luzonite-type Ga$_{3}$AlAs$_{4}$
functional: r2SCAN
optical permittivity ε$_{opt}$: 10.6
ionic dielectric constant: 2.00
n: 3.26
optical anisotropy Δn: 0.000
reflectance in the transparent region below the gap: 0.281
electronic polarisability: 33.2 Å³ per formula unit

trigonal LiPdGaF$_{6}$ (P$\bar{3}$1c)
functional: HSE06
optical permittivity ε$_{opt}$: 2.46
n: 1.57
optical anisotropy Δn: 0.009
reflectance in the transparent region below the gap: 0.049
electronic polarisability: 8.00 Å³ per formula unit